Q: What does SCAN+rVV10 give for tetragonal MnAu12Ag3 (space group P4/mmm)?
A: The spin polarization near E_F is -6.52 % and the maximum local spin moment is 4.270 μ_B.

Q: What does LAK give for In4AsNSb2 (space group Pm) (remark: doubtful: it includes the strain energy of another functional's geometry)?
A: The formation energy per atom is -0.12 eV atom⁻¹.

Task: estimate the DFT-PBEsol result for arsenic replacing sulfur (As_S) (site 2 of 3) in a sheet of HfPt2S3Se3 (1 out of 9).
Answer: theoretical widest DOS gap near the Fermi level E_F 0.858 eV and theoretical gap between the highest occupied and lowest unoccupied levels 0.000 eV

Task: estimate the DFT (r2SCAN) result for nitrogen replacing carbon (N_C) (next to 3 Hf and 3 V) in trigonal Hf2VC3 (space group P-3m1) (1 out of 12).
Answer: substitution energy -1.75 eV

Task: estimate the MGGAC result for tetragonal RuPt2Ni2Al5 (space group P4mm).
Answer: DOS within ~0.4 eV of E_F 0.361 states/eV per atom

Task: estimate the r²SCAN+SOC result for a neutral germanium-on-titanium antisite (Ge_Ti) (site 1 of 2) in orthorhombic Ti3NbGe8 (space group C222) (supercell of 24 atoms).
Answer: DOS within ~0.4 eV of E_F 0.363 states/eV per atom

Q: What does DFT (r2SCAN) give for Au substituting for W in WAlO4 (space group C2/m) (1 in 6) (remark: doubtful: it includes the strain energy of another functional's geometry)?
A: The substitution energy is 7.59 eV.

Q: What does DFT (r2SCAN) give for phosphorus replacing oxygen (P_O) (next to 4 Lu) in pyrochlore Lu2Ir2O7 (1 out of 28)?
A: The DOS within ~0.4 eV of E_F is 0.414 states/eV per atom.

Task: estimate the DFT (r2SCAN) result for cubic calcium zirconium hexafluoride (001) (12.8 Å slab).
Answer: surface energy γ 0.34 J m-2

Q: What does MS-B86bl give for tetragonal Ti5TaSb2 (space group P-4m2)?
A: The DOS within ~0.4 eV of E_F is 1.322 states/eV per atom.

Task: estimate the MS-PBEl result for orthorhombic TiV2C2 (010) (space group Immm) (4.0 Å slab) (remark: doubtful: it includes the strain energy of another functional's geometry).
Answer: surface energy γ 2.35 J m-2

Q: What does DFT (r2SCAN) give for LiTl2GaF6 (space group P-3m1)?
A: The cell length a is 5.894 Å and the unit-cell parameter c is 5.018 Å.

Task: estimate the PET-OMat-S (machine-learned potential) result for hexagonal Fe3Pb2Ge (space group P-6m2).
Answer: Voigt–Reuss–Hill shear modulus 36.31 GPa, VRH Young's modulus 92.65 GPa, Γ-point frequency of the computational cell's topmost phonon branch 230.7 cm-1, mixing energy relative to FeGe and FePb in the P6/mmm structure 28.87 meV atom⁻¹, VRH Poisson's ratio 0.276 and polycrystalline P-wave velocity 3.423 km/s

Q: What does hybrid DFT (HSE06) give for rhombohedral BaPdGe2 (11-20) (space group R-3m) (8.6 Å slab)?
A: The theoretical band gap is 0.00 eV.

Q: What does r²SCAN+rVV10 give for phosphorus replacing arsenic (P_As) (3-fold site) in rhombohedral As3Se2 (space group R-3m) (1 out of 21)?
A: The DOS within ~0.4 eV of E_F is 0.398 states/eV per atom.

Q: What does DFT-PBEsol give for Eu substituting for La in La2NiO4 (space group Cmce) (25% Eu)?
A: The cell length a is 5.333 Å, the length of lattice vector b is 12.49 Å, the unit-cell parameter c is 5.333 Å, the average nearest-neighbor distance at the 9-coordinate dopant site is 2.599 Å and the relative variation of the volume per atom is -2.091 %.